Calculated properties

compound; space group; case; functional; remark; result
α-GaN; -; Ba substitutional on Ga; r2SCAN; -; "Bader charge of the Ba atom in charge state 0 1.35 e; Bader charge of the Ba atom in charge state -1 1.29 e"
GeSi3; No. 115; Ba substitutional on Ge, atomically ordered alloy; r2SCAN; may be far off, from a poor partition; "Bader charge of the Ba atom in charge state 0 1.20 e; Bader charge of the Ba atom in charge state -1 1.21 e"
(111) surface of BaF2; -; top Ba atom (originally bonded to 7 F) carrying 2 acac (the surface has 2 F fewer), cell area 1.48 nm²; r²SCAN+rVV10; -; "Ba Bader charge 1.70 e; total Bader charge on the ligands -1.72 e; Δz of the Ba atom (positive outward) 0.08 Å; shortest Ba-surface bond distance, d_min 2.54 Å; number of bonds still linking the Ba atom to the surface 5"
tungstenite (WS2); No. 194; Ba substitutional on W; r²SCAN+rVV10; -; "Bader charge of the Ba atom in charge state +1 1.22 e; Bader charge of the Ba atom in charge state -1 1.15 e"
tetragonal SnO; -; Ba substitutional on Sn; r²SCAN+rVV10; -; Bader charge of the Ba atom in charge state 0 1.46 e
monoclinic HfO2; P21/c; Ba on Hf's site; r2SCAN; this charge state isn't settled; "Bader charge of the Ba atom in charge state +4 1.60 e; Bader charge of the Ba atom in charge state +2 1.58 e; Bader charge of the Ba atom in charge state 0 1.53 e; Bader charge of the Ba atom in charge state -2 1.52 e"
orthorhombic PbZrO3; -; Ba substitutional on Pb, 4h site, CN = 8 (O), d_avg = 2.73 Å; r2SCAN; -; Bader charge of the Ba atom in charge state 0 1.56 e
3C-SiC; No. 216; Ba substitutional on C; r2SCAN; -; "Bader charge of the Ba atom in charge state +4 1.33 e; Bader charge of the Ba atom in charge state +3 1.31 e; Bader charge of the Ba atom in charge state +2 1.29 e; Bader charge of the Ba atom in charge state +1 1.27 e"